{"compound": "Co3Si", "space_group": "P63/mmc", "system": "spins ferromagnetic", "method": "DFT-PBE", "average DOS within approximately ±0.2 eV of the Fermi level [states/eV per atom]": 1.139, "highest spin magnetic moment among all atomic sites [μB]": 0.000}
{"compound": "ordered Sn₀.₅Ge₂.₅N₄", "space_group": "R3̄m, rhombohedral", "system": "uniaxially strained by +1% along [11̄00]", "method": "DFT-PBE", "cell volume per atom [Å³/atom]": 10.9}